Computed values

| Compound | Symmetry | experiment | Method | Result |
|---|---|---|---|---|
| orthorhombic KPb2F5 | Cmcm | - | r²SCAN | E(VB) − E(VB−1) 0.15 eV |
| Ba12Pt2Au5 | C2/m | - | r²SCAN | shortest Ba–Pt bond length 3.07 angstrom; shortest Ba–Au bond length 3.13 angstrom |
| trigonal CoGe4 | P3_121 | - | r²SCAN | shortest Co–Ge bond length 2.41 angstrom |
| tetragonal La2H5 | I4_1/amd | - | r²SCAN | Re(ε) at 633 nm 2.2; imaginary part of the relative permittivity at 633 nm 3.4 |
| orthorhombic La4Pd3Si | Pmm2 | - | r²SCAN | average atomic basin volume of lanthanum from Bader analysis 24.0 Å^3; average atomic basin volume of palladium from Bader analysis 28.0 Å^3; average atomic basin volume of silicon from Bader analysis 27.8 Å^3 |
| trigonal TlV(SO4)2 | P-3 | - | r2SCAN+U | V/N 14 Å3/atom |
| MoPt12Ga3 | P4/mmm | - | r²SCAN | V/N 15 Å3/atom |
| orthorhombic Ca3Ti2O7 | Cmcm | Ca3Ti2O7 (Cmc21): formation enthalpy -3999.1 kJ/mol (298 K) | r²SCAN | formation energy -3.4 eV/atom |
| orthorhombic magnesium orthovanadate | Cmce | density 3.473 g/cm³ (orthorhombic, calculated crystallographic density) | r²SCAN | rigidity modulus 70.7 GPa; modulus of elasticity 177 GPa; Poisson's ratio σ 0.25; mass density 3.52 g cm⁻³; K 120 GPa; universal anisotropy factor AU 0.06 |
| triclinic Cr(NH3)4(OH)Cl2·2H2O | P-1 | - | HSE | computed min. direct gap 5.62 eV |
| tetragonal KIn4Br5 | I4/m | - | r2SCAN+rVV10 shifted to the HSE06 gap | n(E ⊥ c) at 589 nm 2.54; c-axis refractive index at 589 nm 2.68 |
| cubic TiWMnFe | F-43m | - | r²SCAN | CIE L* 83; CIE 1976 a* coordinate -2; CIE 1976 b* coordinate 4; C* value in CIELAB color space 5 |